DFT results

## am-InGaZnO₄, O atom (bonded to 1 In, 1 Ga and 2 Zn; 2.75 Å from the defect) at interstitial H (charge +1; as a hydroxyl; nearest metals Ga at 2.5 Å, Zn at 2.5 Å, Zn at 2.7 Å, Ga at 2.8 Å and Ga at 3.0 Å)
r²SCAN results
remark: not checked against measurements; a learned potential made the glass; includes a lasting rearrangement of the glass; without the cell's charged background, about 0.2 eV higher per unit of positive charge; with the core hole its sign may differ
O 1s XPS binding energy shift (initial-state approximation) referenced to the mean of all O sites in the defect-free film: 0.20 eV
O 1s binding energy shift in the initial-state approximation, relative to the same atom without the defect: 0.47 eV

## non-crystalline In–Ga–Zn oxide with [In]:[Ga]:[Zn] = 3:1:2, O atom (bonded to 3 In and 1 Zn; 3.88 Å from the defect) at an O vacancy holding two H (charge +2; as one H on metal and a hydroxyl; the missing O was bonded to 2 In and 1 Ga; nearest metals Ga at 1.8 Å, In at 2.2 Å, In at 2.4 Å, Ga at 3.4 Å and Zn at 3.5 Å)
r²SCAN results
remark: not checked against measurements; a learned potential made the glass; without the cell's charged background, about 0.2 eV higher per unit of positive charge; with the core hole its sign may differ
O 1s XPS binding energy shift (initial-state approximation) referenced to the mean of all O sites in the defect-free film: 0.19 eV
O 1s binding energy shift in the initial-state approximation, relative to the same atom without the defect: 0.12 eV

## non-crystalline In–Ga–Zn oxide with [In]:[Ga]:[Zn] = 1:1:2, O atom (bonded to 2 In and 2 Zn; 2.96 Å from the defect) at interstitial H (charge -1; as H on metal; nearest metals Zn at 1.7 Å, In at 2.1 Å, Zn at 2.3 Å, Ga at 2.6 Å and In at 3.2 Å)
r²SCAN results
remark: not checked against measurements; a learned potential made the glass; usually not the lowest form at this charge; without the cell's charged background, about 0.2 eV higher per unit of positive charge; with the core hole its sign may differ
O 1s XPS binding energy shift (initial-state approximation) referenced to the mean of all O sites in the defect-free film: -0.32 eV
O 1s binding energy shift in the initial-state approximation, relative to the same atom without the defect: 0.00 eV

## non-crystalline In–Ga–Zn oxide with [In]:[Ga]:[Zn] = 3:1:1, O atom (bonded to 2 In and 1 Ga; to 3 In and 1 Ga without the defect; 2.81 Å from the defect) at interstitial H (charge -1; as H on metal; nearest metals In at 2.0 Å, In at 2.0 Å, In at 2.8 Å, In at 2.9 Å and In at 3.0 Å)
r²SCAN results
remark: not checked against measurements; a learned potential made the glass; usually not the lowest form at this charge; includes a lasting rearrangement of the glass; without the cell's charged background, about 0.2 eV higher per unit of positive charge; with the core hole its sign may differ
O 1s XPS binding energy shift (initial-state approximation) referenced to the mean of all O sites in the defect-free film: -0.31 eV
O 1s binding energy shift in the initial-state approximation, relative to the same atom without the defect: -0.17 eV